{"compound": "cubic Ge (100) with a tetragonal Cu2WS4 (001) overlayer", "method": "r2SCAN+rVV10 with HSE06 band edges", "Ev(Cu2WS4) - Ev(Ge) [eV]": -1.23, "Ec(Cu2WS4) - Ec(Ge) [eV]": 0.40}
{"compound": "marcasite-type NiSb2 (010) deposited on hexagonal perovskite Ba5Ta4O15 (0001)", "method": "r2SCAN+rVV10 with HSE06 band edges", "remark": "this method failed a lab check: a barrier's change between two metals on one substrate", "n-SBH [eV]": 1.93, "p-SBH [eV]": 2.42}
{"compound": "tetragonal ZnGa2S4 (100) with a trigonal CaSb2O6 (10-12) overlayer", "method": "r2SCAN+rVV10 with HSE06 band edges", "Ev(CaSb2O6) - Ev(ZnGa2S4) [eV]": -2.22, "Ec(CaSb2O6) - Ec(ZnGa2S4) [eV]": -0.99}
{"compound": "trigonal SrMg2As2 (10-11) with a cubic Cs2PtCl6 (110) overlayer", "method": "r2SCAN+rVV10 with HSE06 band edges", "Ev(Cs2PtCl6) - Ev(SrMg2As2) [eV]": -2.68, "Ec(Cs2PtCl6) - Ec(SrMg2As2) [eV]": -1.38}
{"compound": "cubic FeNi3 (111) deposited on cubic Mg2Sn (111)", "method": "r2SCAN+rVV10 with HSE06 band edges", "remark": "this method failed a lab check: a barrier's change between two metals on one substrate", "n-SBH [eV]": -0.14, "p-SBH [eV]": 0.18}
{"compound": "Ni (001)/LiCl (110) (rock salt structure) interface", "method": "r2SCAN+rVV10 with HSE06 band edges", "n-SBH [eV]": 3.62}
{"compound": "amorphous MgSiO3 on GaN", "method": "dielectric-dependent PBE0", "remark": "a learned potential made the glass", "calculated Eg,ins [eV]": 7.860}
{"compound": "tetragonal MoSi2 (001)/mullite-type Bi2Al4O9 (100) interface", "method": "r2SCAN+rVV10", "minimum atom–atom distance between film and substrate [angstrom]": 3.03, "interface dipole potential [eV]": 0.00}
{"compound": "WS2 monolayer/amorphous Ti0.1Ge0.9O2 interface", "method": "r2SCAN with hybrid band edges", "remark": "a learned potential made the glass; this method failed its lab check", "Ec(Ge0.9Ti0.1O2) - Ec(WS2) [eV]": 0.272, "Ev(WS2) - Ev(Ge0.9Ti0.1O2) [eV]": 4.384}
{"compound": "Ni/CdZnTe2 (001) interface", "method": "r2SCAN with HSE06 band edges", "remark": "this method failed a lab check: a barrier's change between two contacts on one III–V crystal; this method failed a lab check: a barrier's change between two nitrides or other such compounds on Si or Ge", "n-SBH [eV]": 0.78, "p-SBH [eV]": 0.69}
{"compound": "F-43m BeTe(100) on I-42d MgGeP2(001), fit 2", "method": "HSE06", "remark": "not checked against measurements", "Ev(BeTe) - Ev(MgGeP2) [eV]": 0.77, "Ec(BeTe) - Ec(MgGeP2) [eV]": 1.06}
{"compound": "monoclinic As2Te3 (100)/tetragonal Rb2HgO2 (001) interface", "method": "r2SCAN+rVV10", "separation work [J m⁻²]": 0.18, "minimum atom–atom distance between film and substrate [angstrom]": 3.17, "interface dipole potential [eV]": 1.35}
{"compound": "V3Pt/O-terminated diamond (001) interface", "method": "r²SCAN", "interfacial energy γ [J m⁻²]": -2.65}
{"compound": "MoNi3 on GaN(000-1)", "method": "r²SCAN", "interfacial energy γ [J m⁻²]": 2.09}
{"compound": "tetragonal PrSF (001) with a ReO3-type ScF3 (100) overlayer", "method": "r2SCAN+rVV10 with HSE06 band edges", "remark": "4f levels left out", "Ev(ScF3) - Ev(PrSF) [eV]": -3.36, "Ec(ScF3) - Ec(PrSF) [eV]": 3.36}
{"compound": "layered LiNbO2 (0001)/ilmenite-type CaSnO3 (0001) interface", "method": "r2SCAN+rVV10", "separation work [J m⁻²]": 2.10, "minimum atom–atom distance between film and substrate [angstrom]": 2.03, "interface dipole potential [eV]": 0.71}